Compound	Space group	System	Functional	Remark	Result
zinc blende ZnO with Hf on 4.17% of the cation sites and compensating vacancies on 4.17% of the cation sites	-	stress-free, one quasi-random Zn44Hf2O48 cell	r²SCAN+rVV10	not checked against measurements	energy referenced to the wurtzite polymorph 0.7 meV per formula unit
wurtzite aluminum nitride	P6<sub>3</sub>mc	vanadium-for-Al substitution, charge +1, spin 1/2, about Cs symmetry, nucleus: N with 1 V at 1.91 Å and 3 Al at 1.92 to 1.93 Å, 1.91 Å from the atom with the most spin, mean of 3 alike	HSE06 hybrid DFT	sensitive to the k-mesh	a<sub>iso</sub>(¹⁴N) -3.79 MHz; ¹⁴N dipolar HFCC A<sub>dip</sub> (A∥ = A<sub>iso</sub> + 2A_dip) 1.59 MHz; e²Qq/h (¹⁴N) -0.44 MHz; electric field gradient asymmetry parameter 0.68; integrated spin magnetization in the atom's Voronoi volume 0.004 electrons; N<sub>s</sub>↑ − N<sub>s</sub>↓ in the atom's PAW sphere -0.001 electrons
substitutional Ir atom in the top layer of Ru(10-10)	-	-	rev-vdW-DF2	-	Δz of Ir from the topmost clean-surface atoms (positive outward) 0.00 Å; shift of Ir from its lattice site 0.00 Å; distance from the iridium atom to its nearest ruthenium neighbor 2.63 Å; Bader net atomic charge Q(Ir) -0.38 e; maximum relaxation distance of any host atom 0.02 Å
monoclinic zirconia	-	point defect N<sub>O</sub>, on the O site with 3 Zr neighbours at a mean 2.09 Å, net spin 1 μB at charge +4 and 0 μB at charge +3, in a metastable form at charge +3	DD-r²SCAN	it has rearranged away from the named sites; one charge is never the lowest (negative U); such values missed their lab check	E<sub>em</sub>^vert (e⁻ capture, initial q = +4) 1.97 eV; E<sub>abs</sub> for electron photoemission to the conduction band from q = +3 (vertical) 5.59 eV
amorphous InGaZnO<sub>4</sub>	-	In atom (bonded to 5 O and 1 H; to 5 O without the defect; 2.17 Å from the defect) at interstitial H (charge -1; as H on metal; nearest metals In at 1.8 Å, In at 2.2 Å, Zn at 2.4 Å, Ga at 3.1 Å and Ga at 3.3 Å)	LAK on r²SCAN geometries	such values missed their lab check, which had only other elements; a learned potential made the glass; usually not the lowest form at this charge; includes a lasting rearrangement of the glass	¹¹⁵In NMR quadrupolar coupling parameter C_Q 218 MHz
non-crystalline In-Zn oxide of metal composition In:Zn = 5:1	-	O atom (neighbours Zn at 1.93 Å (which has 4 O), In at 2.12 Å (6 O), In at 2.15 Å (6 O), Zn at 2.16 Å (5 O)), defect-free, quenched sample 7, 1 eV broadening, energy scale calibrated to ZnO's measured peak	r²SCAN with half a core hole	such values missed their lab check; a learned potential made the glass	E<sub>onset</sub> (O K-edge, σ = 0.25 Mb) 531.65 eV; normalized first moment of the O K-edge XAS spectrum over 528–548 eV 538.71 eV; O K-edge NEXAFS peak position (1st of 3) 533.4 eV; O K-edge XAS peak position (peak 2 of 3) 534.7 eV; E<sub>peak</sub> (O K-edge absorption, peak 3 of 3) 539.4 eV
wurtzite GaN	P63mc	P on N's site next to interstitial Be, charge +1, spin 1/2, about Cs symmetry, nucleus: Ga with 4 N at 1.93 to 1.97 Å, 3.88 Å from the atom with the most spin	DD-PBE0 on HSE06 geometries	this charge is never the stable one; the isotropic part lacks core polarization	gallium-69 contact hyperfine constant 45.4 MHz; Ga-69 dipolar hyperfine constant A<sub>dip</sub> (A∥ = A<sub>iso</sub> + 2A_dip) 1.58 MHz
TiC	Fm-3m	added Cd atom, having taken the site of one C, which it pushed off	r2SCAN meta-GGA	-	q<sub>Bader</sub>(Cd) -0.07 e; Cd magnetic moment 0 Bohr magnetons; trace of the relaxation volume tensor 22.6 Å^3; shortest Cd-C interatomic distance 2.33 Å; shortest Cd-Ti interatomic distance 2.41 Å
o-HfO<sub>2</sub>(100)/a-SiO<sub>2</sub> heterostructure	-	Si atom (bonded to 4 O at 1.60 to 1.67 Å; 2.3 Å from the defect's centre; 1.7 Å into the amorphous SiO2 from the interface) at interstitial H (charge +1; 1.4 Å into the amorphous SiO2 from the interface) in a stack	r²SCAN ΔSCF on HSE06 geometries	atoms' shifts narrowly missed their lab check; one small model of the interface; the frozen core made Si's shifts 12% too large in test molecules	XPS binding-energy shift of Si 2p from the same atom's defect-free value 1.28 eV
a-La<sub>2</sub>Si<sub>2</sub>O<sub>7</sub>	-	one Ar atom, at one cell's lowest site, centred 2.89 Å from the nearest atom of the undisturbed glass, closest contact Ar to O 2.99 Å	rev-vdW-DF2 on r²SCAN+rVV10 geometries	not checked against measurements; a learned potential made the glass	binding energy of the dissolved species in the host (free gas as zero, negative if bound) -0.04 eV
hydroxylated wurtzite ZnO(0001) surface with 5.6 OH per nm² in bridge sites	-	N atom (in C4H12GaN2; bonded to 2 C and Ga) of the adsorbed product of the step O-H* + Ga(NMe2)3 → O-Ga(NMe2)2* + HNMe2, coverage 0.92 per nm²	r²SCAN+rVV10	the slab has an unscreened polarization field; the product may have lower forms	nitrogen–carbon bond length 1.44 Å; nitrogen–gallium bond length 1.85 Å; z − z(top heavy atom of the adsorbate-free surface) 3.3 Å
coherently strained Al<sub>0.25</sub>Ga<sub>0.75</sub>N on GaN(0001)	-	N atom (bonded to 4 Ga at 1.92 to 1.97 Å; 3.2 Å from the defect's centre; 4.2 Å into the GaN from the interface at the Ga face (0001) of GaN) at an N vacancy (charge -1; 4.2 Å into the GaN from the interface at the Ga face (0001) of GaN) in a stack	PBEsol ΔSCF on HSE06 geometries	atoms' shifts narrowly missed their lab check; one small model of the interface; the alloy is an ordered stand-in	XPS binding-energy shift of N 1s from the same atom's defect-free value -0.56 eV; N 1s chemical shift due to initial-state effects, relative to the same atom in the defect-free system -0.44 eV; contribution of final-state screening to the nitrogen 1s XPS shift compared with the same atom without the defect -0.12 eV
amorphous In-Ga oxide (In:Ga = 3:1)	-	O atom (bonded to 1 In and 1 Ga; 2.71 Å from the defect) at interstitial H (charge +1; as a hydroxyl; nearest metals In at 2.5 Å, In at 2.7 Å, In at 2.9 Å, In at 3.0 Å and In at 3.1 Å)	HSE06 on r²SCAN geometries	such values missed their lab check; a learned potential made the glass	¹⁷O quadrupolar coupling constant C_Q -6.31 MHz
non-crystalline In-Ga oxide of metal composition In:Ga = 1:2	-	O atom (neighbours Ga at 1.80 Å (which has 4 O), Ga at 1.87 Å (5 O), In at 2.19 Å (6 O); 2.49 Å from the defect) at an O vacancy (charge +2; the missing O was bonded to 2 In and 2 Ga; nearest metals In at 2.1 Å, Ga at 2.4 Å, Ga at 2.5 Å, In at 2.5 Å and Ga at 3.6 Å), 1 eV broadening, energy scale calibrated to ZnO's measured peak	LAK with a full core hole on r²SCAN geometries	such values missed their lab check; a learned potential made the glass	E<sub>onset</sub> (O K-edge, σ = 0.25 Mb) 532.05 eV; normalized first moment of the O K-edge XAS spectrum over 528–548 eV 538.75 eV; O K-edge NEXAFS peak position (1st of 3) 533.3 eV; O K-edge XAS peak position (peak 2 of 3) 535.0 eV; E<sub>peak</sub> (O K-edge absorption, peak 3 of 3) 539.9 eV
B-niobium pentoxide	C2/c	point defect Ba<sub>Nb</sub>	r2SCAN meta-GGA	-	nearest-neighbour Ba–O distance, charge state -1 2.45 Å; Δr(Ba) from the lattice site, q = -1 0.58 Å; nearest-neighbour Ba–O distance, charge state -3 2.43 Å; Δr(Ba) from the lattice site, q = -3 0.52 Å
NF<sub>3</sub>/hydroxylated m-HfO<sub>2</sub>(001), bridging OH density 7.6 nm⁻²	-	coverage 0.95 per nm², intact	r²SCAN+rVV10	at best metastable, as a reacted form is lower in r2SCAN+rVV10	adsorbate net charge from Bader analysis -0.01 e; ΔE<sub>vac</sub> on adsorption -0.15 eV
Fe/Rh(100), single adatom at a close-packed step	-	-	r²SCAN+rVV10	the program warned about an electronic state; the slab's magnetism may be an artefact	energy change for attachment to the step from the lower terrace, relative to the terrace site -0.322 eV
solid C10H20ClN2Sb (SMILES CC(C)(C)[N]1C=C[N](C(C)(C)C)[Sb]1[Cl])	-	molecular crystal, space group Pbca, 8 formula units per primitive cell	PBE0-D4//rev-vdW-DF2	the same calculation in rev-vdW-DF2 missed its lab check on differences between like compounds; the crystal's bond lengths may be wrong, to judge by measurements; the molecule's bonding changes as it leaves the crystal	magnitude of the static lattice energy (vibrations neglected) 102.0 kJ/mol; heat of sublimation at 298 K 96.5 kJ/mol; D4 dispersion correction to the static sublimation energy 101.3 kJ/mol
amorphous InGaZnO_x (In/Ga/Zn molar ratio 1/1/2)	-	O atom (bonded to 1 In, 1 Ga and 2 Zn; to 1 In, 1 Ga and 1 Zn without the defect; 2.96 Å from the defect) at an O vacancy holding two H (charge +2; as one H on metal and a hydroxyl; the missing O was bonded to 1 Ga and 2 Zn; nearest metals Ga at 1.9 Å, Zn at 2.0 Å, Zn at 2.5 Å, Ga at 3.3 Å and Zn at 3.4 Å)	LAK on r²SCAN geometries	such values missed their lab check; a learned potential made the glass	¹⁷O quadrupolar coupling constant C_Q 3.86 MHz
the gas-phase ligand exchange SiF4 + SiH2Cl2 → SiHF3 + SiHCl2F	-	-	ωB97M-V//ωB97X-D3(BJ)	-	Eckart transmission coefficient for the highest-energy transition state at 100 °C 1; Eckart transmission coefficient for the highest-energy transition state at 200 °C 1; Eckart transmission coefficient for the highest-energy transition state at 300 °C 1; Eckart transmission coefficient for the highest-energy transition state at 400 °C 1
germanium telluride	R3m	polar rhombohedral structure, in biaxial tension in (10-10), equal strains in the plane, free along its normal	r2SCAN meta-GGA	-	initial slope of the equibiaxial stress–strain curve 58 GPa
silicon carbodiimide nitride	Aea2	point defect Er<sub>Si</sub>, with chemical potentials relative to the elements of -5.01 eV for Er and -2.98 eV for Si	r²SCAN with HSE06 band edges	the host itself is unstable; the chemical potentials are unsure; not converged with the cell's size; an unsure finite-size correction; the guest's 4f shell is frozen; not checked against measurements	E<sub>form</sub> at the VBM (q = +3) 2.23 eV
Be-Zr co-doped h-BN-like AlN (8.33% Be, 8.33% Zr of cation sites), constrained to be planar	-	stress-free, one quasi-random Al40Be4Zr4N48 cell	r²SCAN+rVV10	-	effective CN of Al 4.4; average bond length of Al 1.940 Å; effective CN of Be 3.6; average bond length of Be 1.855 Å; effective CN of Zr 4.7; average bond length of Zr 2.071 Å
zirconium	P6<sub>3</sub>/mmc	in shear on (0001) along [2-1-10], other stresses relaxed	RPBE	-	shear component of the Cauchy stress at an imposed shear strain of 1.4% 0.40 GPa; shear component of the Cauchy stress at an imposed shear strain of 3.5% 0.98 GPa; shear component of the Cauchy stress at an imposed shear strain of 7% 1.86 GPa; shear component of the Cauchy stress at an imposed shear strain of 10.5% 2.59 GPa; shear component of the Cauchy stress at an imposed shear strain of 14% 3.06 GPa; shear component of the Cauchy stress at an imposed shear strain of 16.1% 3.13 GPa
3C-gallium phosphide	-	point defect Se<sub>P</sub>, in the growth that favours it most, with chemical potentials relative to the elements of -1.38 eV for Se and -1.05 eV for P	r²SCAN with HSE06 band edges	not checked against measurements	E<sub>form</sub> at the VBM (q = +1) -0.62 eV; E<sub>form</sub> at the VBM (q = -1) 3.91 eV; formation energy for E<sub>F</sub> in the middle of the band gap 0.50 eV
BAs	F-43m	under a constant hydrostatic pressure of 8 GPa, in tension along [111], other stresses relaxed, stress and strain counted from the hydrostatic state	r2SCAN meta-GGA	-	strain perpendicular to both the pulling direction and [1-10] at 15% axial extension -1.0 %; strain perpendicular to both the pulling direction and [1-10] at 17.5% axial extension -1.1 %; strain perpendicular to both the pulling direction and [1-10] at 18.8% axial extension -1.1 %; strain perpendicular to both the pulling direction and [1-10] at 20% axial extension -1.1 %
α-quartz silica	P3<sub>2</sub>21	C<sub>O</sub>–Na<sub>i</sub> center, charge 0, spin 1/2, about C1 symmetry, nucleus: Na with 4 O at 2.07 to 2.34 Å, part of the defect, 4.84 Å from the atom with the most spin	DD-PBE0 on HSE06 geometries	the isotropic part lacks core polarization	²³Na isotropic hyperfine coupling constant -0.16 MHz; anisotropic HFCC b for Na-23 (A<sub>parallel</sub> = a + 2b) 0.16 MHz
niobium nitride	P-6m2	Pd dissolved, rich limits set by the pure elements or spontaneous vacancies, ignoring other compounds	RPBE on r²SCAN geometries	not checked against measurements	activation energy for interstitial diffusion at equilibrium under Nb-rich conditions, referenced to the most stable site 8.74 eV; activation energy for interstitial diffusion at equilibrium under N-rich conditions, referenced to the most stable site 10.65 eV
a single Al adatom at an A step (with a square microfacet) of Re(0001)	-	-	RPBE	the same calculation in r2SCAN+rVV10 missed its lab check on barriers	upper-terrace diffusion barrier (hopping) 0.122 eV; migration barrier along the step bottom, by hopping 0.584 eV; step-descent barrier by hopping, from the upper step edge 0.308 eV; Ehrlich-Schwoebel (ES) barrier, hopping mechanism, as descent saddle minus terrace saddle 0.224 eV; E<sub>a</sub> for step descent by exchange (initial state at the upper step edge) 0.457 eV; ΔE<sub>ES</sub> for the exchange mechanism, E<sub>TS</sub>(descent) − E<sub>TS</sub>(terrace) 0.373 eV
IrOCp adsorbed on Ir(100)	-	-	rev-vdW-DF2	this method missed its lab check; an adsorbate's ring lies on the surface, and has nearly left its metal; some starts fell apart, so it may be short-lived	reaction energy to form it from solid iridium and gaseous CH<sub>4</sub>, H<sub>2</sub>O and H<sub>2</sub> 4.46 eV
non-crystalline Ga-Zn oxide of metal composition Ga:Zn = 1:1	-	Ga atom (bonded to 4 O; 3.96 Å from the defect) at interstitial H (charge -1; as a hydroxyl; nearest metals Zn at 2.2 Å, Zn at 2.3 Å, Ga at 2.4 Å, Ga at 2.5 Å and Zn at 2.6 Å)	HSE06 on r²SCAN geometries	such values missed their lab check; a learned potential made the glass; metals trap two of the electrons; includes a lasting rearrangement of the glass	C_Q(⁷¹Ga) -13.8 MHz
Si(111)(2×2) + 3.9 Br/nm², adsorbed on the bare adatom–rest-atom surface	-	reaction HBr(g) → Br(surface) + 1/2 H2(g), 1.53 nm² cell	HSE06//r²SCAN+rVV10	r2SCAN+rVV10 missed its lab check on metals	avg. reaction energy, zero to current coverage -1.76 eV